Calculated properties

DFT (r2SCAN) gives a Co substitutional (Co(Al)) in α-Al (remark: the same calculation in PBEsol missed its lab check) an isotropic principal value of the elastic dipole (positive if it expands the crystal) of -6.4 eV.